DFT results

formula, space group, system, functional, remark, result
TiIrPdCu, "F4̄3m, #216", "(110) facet, 10.7 Å slab", hybrid DFT (HSE06), -, electronic density of states near the Fermi level (within about 0.2 eV) 0.320 states/eV per atom
anti-Th3P4-type Gd₄Sb₃, -, "substitutional tin impurity at the antimony site, substituted fraction x = 1/12", DFT-PBEsol, -, unit cell dimension a 9.187 angstrom; ⟨d⟩ from the doped site to its 8 NNs 3.179 angstrom; atomic volume change ΔΩ/Ω0 0.209 %
La₈AgCu₂, "C2/m, #12", "(110) facet, 14.8 Å slab", r2SCAN+SOC, -, work function 2.66 eV
SrIn5, F-43m, "neutral Sr vacancy, 24-atom cell, In-rich", OFR2, doubtful: it includes the strain energy of another functional's geometry, defect formation enthalpy ΔHf 0.97 eV
InAl₃PAs₃, "P3m1, #156", "(112̄0) facet, 8.1 Å slab", DFT (LDA), -, ionization potential (IP) 5.50 eV
Ge₅SSe₃Te, "R3m, #160", -, PET-OMat-S (machine-learned potential), -, modulus of rigidity (Hill average) 18.91 GPa; Hill-averaged Young's modulus 47.79 GPa; single-crystal elastic constant C11 77.94 GPa; single-crystal elastic constant C12 23.97 GPa; single-crystal elastic constant C13 24.67 GPa; single-crystal elastic constant C33 31.61 GPa
In₅PAs₄, "I4/mmm, #139", "(100) facet, 7.9 Å slab", r2SCAN+SOC, -, work function 4.88 eV
Bi2O2Te, I4/mmm, "As substituting for Te, 1 in 5", r2SCAN+rVV10, -, substitutional energy 1.68 eV
Ni₅GeAs₂, "Immm, #71", "(001) facet, 5.6 Å slab", DFT-PBEsol, -, electronic density of states near the Fermi level (within about 0.2 eV) 0.929 states/eV per atom
Cs₅CuBi₂, "R3̄m, #166", "(112̄0) facet, 16.1 Å slab", HISS+SOC, -, ionization potential (IP) 2.06 eV
Y₃Ag₂Al, "P3̄m1, #164", "(101̄0) facet, 17.5 Å slab", r2SCAN+SOC, -, specific surface energy 1.16 J/m^2
Ba₂TiRuO₆, "P4/mmm, #123", -, DFT (LDA), -, electronic density of states near the Fermi level (within about 0.4 eV) 0.378 states/eV per atom; largest local magnetic moment (spin contribution) 0.003 μB
Sc₂Se₃ (scandium sesquiselenide), "P2₁/m, #11", -, r2SCAN+D3(BJ)-ATM, -, atomic volume 24.3 Å³ per atom
CoPt, -, "(101̄0) slab, approx. thickness 9 Å, Ni instead of the outermost Pt", HSE03, -, magnetic moment per atom 1.26 μB/atom
W₂STe₃, "Pmn2₁, #31", "substitutional phosphorus impurity at the sulfur site, substituted fraction x = 1/4", vdW-DF3-opt1, doubtful: it includes the strain energy of another functional's geometry, substitutional energy 1.48 eV
MgAg₂TeSe₄, "Imma, #74", "(110) facet, 13.9 Å slab", hybrid DFT (HSE06), doubtful: it includes the strain energy of another functional's geometry, specific surface energy 0.24 J/m^2